{"compound": "(100)-oriented ordered In0.6Al0.4Sb surface", "space_group": "No. 44", "system": "9.0 Å film", "method": "HSE06 hybrid DFT", "IP [eV]": 5.1}
{"compound": "zirconium palladium oxide ZrPd2O6", "space_group": "No. 162", "system": "(11-20) facet, 7.6 Å film", "method": "AM05", "IP [eV]": 6.2}
{"compound": "(001)-oriented ordered PbS0.5Te0.5 surface", "space_group": "No. 12", "system": "14.3 Å film", "method": "HSE06 hybrid DFT", "IP [eV]": 4.3}
{"compound": "(110)-oriented Pb3Se2Te surface", "space_group": "No. 10", "system": "3.8 Å film", "method": "r2SCAN meta-GGA", "IP [eV]": 4.4}
{"compound": "thallium mercury chloride TlHgCl3", "space_group": "No. 62", "system": "(010) facet, 8.6 Å film", "method": "HISS", "IP [eV]": 7.6}
{"compound": "(11-20)-oriented ordered Ga0.75Al0.25As0.75Sb0.25 surface", "space_group": "No. 160", "system": "6.1 Å film", "method": "r2SCAN meta-GGA", "IP [eV]": 5.2}
{"compound": "CaZrO3 (calcium zirconium trioxide)", "space_group": "No. 63", "system": "(010) facet, 20.7 Å film", "method": "HISS", "IP [eV]": 4.3}
{"compound": "CaTlTeI", "space_group": "R3m", "system": "sheet, 2 layers", "method": "r2SCAN meta-GGA", "remark": "doubtful", "IP [eV]": 6.1}
{"compound": "scandium indium telluride ScInTe3", "space_group": "No. 36", "system": "atomically thin sheet, 1 layer", "method": "r2SCAN meta-GGA", "IP [eV]": 5.4}
{"compound": "Ge5S2Se2Te", "space_group": "Cm", "system": "(010) surface, 5.9 Å film", "method": "DFT (PBEsol)", "IP [eV]": 4.8}
{"compound": "LiAlSi2O6", "space_group": "C2/c", "system": "(001) surface, 4.9 Å film", "method": "HSE06 hybrid DFT", "IP [eV]": 7.3}
{"compound": "gold gallium selenide AuGaSe2", "space_group": "No. 84", "system": "(101) facet, 8.8 Å film", "method": "r2SCAN meta-GGA", "IP [eV]": 6.1}
{"compound": "potassium mercury chloride K2HgCl4", "space_group": "No. 12", "system": "(001) facet, 6.9 Å film", "method": "HSE06 hybrid DFT", "IP [eV]": 6.9}
{"compound": "potassium palladium hydride KPdH", "space_group": "No. 63", "system": "(100) facet, 5.4 Å film", "method": "HISS+SOC", "IP [eV]": 3.5}
{"compound": "yttrium scandium indium nitride YScInN3", "space_group": "No. 129", "system": "(100) facet, 9.9 Å film", "method": "r2SCAN meta-GGA", "IP [eV]": 3.8}
{"compound": "6H-lead diiodide", "system": "atomically thin sheet, 1 layer", "method": "r2SCAN+D3(BJ)", "IP [eV]": 6.6}
{"compound": "(010)-oriented Hg3S2Se surface", "space_group": "No. 9", "system": "19.0 Å film", "method": "vdW-DF2", "IP [eV]": 5.4}
{"compound": "(11-20)-oriented Al4CdSb4S surface", "space_group": "No. 160", "system": "4.3 Å film", "method": "WC", "IP [eV]": 5.2}
{"compound": "BaCdBiF", "space_group": "P4/nmm", "system": "(100) surface, 6.9 Å film", "method": "HSE06 hybrid DFT", "IP [eV]": 3.1}
{"compound": "Mg2Nb2O7", "space_group": "C2/m", "system": "(110) surface, 5.2 Å film", "method": "HSE06 hybrid DFT", "IP [eV]": 8.3}
{"compound": "HfSeHBr", "space_group": "No. 160", "system": "atomically thin sheet, 2 layers", "method": "rVV10", "remark": "doubtful", "IP [eV]": 6.2}
{"compound": "ordered WSSe0.5Te0.5", "space_group": "No. 8", "system": "atomically thin sheet, 2 layers", "method": "HSE06+D3", "remark": "doubtful", "IP [eV]": 6.2}
{"compound": "CaBaAsF", "system": "film, in (101) orientation,, about 8 Å thick (on the ordered crystal's own axes), with Zn for the outermost Ca", "method": "EV93", "IP [eV]": 3.7}
{"compound": "(010)-oriented Ti2ZrGeO8 surface", "space_group": "No. 35", "system": "9.9 Å film", "method": "BEEF-vdW", "IP [eV]": 7.3}